| Formula | Case | Method | Remark | Result |
|---|---|---|---|---|
| CoSi2(111) without adsorbates, its outer trilayer consisting of one Co plane between two Si planes | S atom (in F3S; bonded to 3 F, and to Co of the surface) of reacted SF6 (split into F3S (on Co) and 3 × F (on Si)), 0.91 nm⁻² coverage | PBEsol ΔSCF on r²SCAN+rVV10 geometries | its lab check passed, but had no case like this; other products may be lower | core-level S 2p3/2 binding energy (from the Fermi level, calibrated to one measured line) 167.32 eV |
| A-type La2O3 | oxygen divacancy, charge -3, spin 3/2, on the O site with 4 La at a mean 2.39 Å and the O site with 4 La at a mean 2.39 Å, about C2h symmetry, nucleus: La with 6 O at 2.37 to 2.84 Å, 3.72 Å from the atom with the most spin, mean of 4 alike | HSE06 | hardly checked against measurements for such a metal; the ground state is unsure; the orbital term is left out, and may be large; the isotropic part lacks core polarization | isotropic ¹³⁹La hyperfine coupling a 12.7 MHz; axial ¹³⁹La hyperfine coupling b (A∥ = a + 2b) -3.67 MHz |
| an adlayer of CH2CHCH2 on Si-terminated IrSi(011) (axes b < a < c) | 1.57 nm² cell | optB88-vdW//rev-vdW-DF2 | not checked against measurements; at best metastable in rev-vdW-DF2; a forced packing, past saturation | mean formation energy per adsorbate (8.3 per nm², against CH4(g) and H2(g)) 3.25 eV |
| the aqueous cleavage of the Si-N bond of Si(NH2)3-N(CH3)SiH3 (a cluster model of SiCN) by water (helped by H3PO4) | 3 further explicit waters, etchant at 1 mol/L, associative path | ωB97M-V/SMD//B3LYP-D4 | this method missed its lab check; probably overstates the barrier, as another protonated group would leave first; rough, as its top isn't a saddle; B3LYP-D4 and ωB97M-V disagree, so the saddle may be misplaced; ωB97M-V's Si-N barriers are far below those from measured etch rates | gas-phase electronic part of the Gibbs energy barrier at 25 °C 155.7 kJ/mol; continuum solvation part of the Gibbs energy barrier at 25 °C -63.0 kJ/mol; zero-point part of the Gibbs energy barrier at 25 °C -12.9 kJ/mol; thermal enthalpy part of the Gibbs energy barrier at 25 °C -3.1 kJ/mol; entropic (-TΔS) part of the Gibbs energy barrier at 25 °C 3.6 kJ/mol |
| bare ruthenium(0001) | reaction AlEt3 → AlEt2* + Et* (AlEt3 = triethylaluminium) at a full inhibitor layer of (dimethylamino)trimethylsilane (bound by SiMe3(NMe2) → SiC5H14N* + ½ H2; 1.9 per nm²), less one molecule per cell,, 1.57 nm² slab cell, gas phase at 10 Pa | transition-state theory on r²SCAN+rVV10 | not checked against measurements; with estimated vibrations | Arrhenius activation energy of the reaction from the adsorbed state (250 °C) 0.16 eV; log10 of the prefactor of the reaction from the adsorbed state in s⁻¹ (250 °C) 13.0; log10 of the rate constant of the reaction from the adsorbed state in s⁻¹ (250 °C) 11.5; log10 of the forward rate per site in s⁻¹, ignoring the reverse reaction (250 °C) 4.3 |
| gaseous GeH2(OMe) | name: dihydrido(methoxo)germanium | binary-encounter-Bethe (BEB) theory on Hartree-Fock orbitals with an ωB97M-V threshold | not checked against measurements | peak total electron-impact ionization cross section 8.33 Å²; electron energy at the peak of the ionization cross section 73 eV |
| amorphous InGaZnO4 | Zn atom (bonded to 4 O; 3.60 Å from the defect) at an O vacancy (charge 0; the missing O was bonded to 1 Ga and 2 Zn; nearest metals Ga at 1.5 Å, Zn at 1.5 Å, Zn at 2.2 Å, Ga at 3.2 Å and Ga at 3.6 Å) | HSE06 on r²SCAN geometries | such values missed their lab check; a learned potential made the glass | quadrupole coupling C_Q of ⁶⁷Zn 14.7 MHz |
| Mg-doped wurtzite ZnO with Mg on 33.3% of cation sites | (0001) film, 0% biaxial strain, Zn32Mg16O48 SQS cell, homogeneous polarization switching via the h-BN-like structure | r²SCAN+rVV10 | - | spontaneous polarization (half the charge switched along c) 82.5 μC/cm²; mean travel of the anions relative to the cations 1.206 Å; effective charge of an anion over its travel -2.00 e |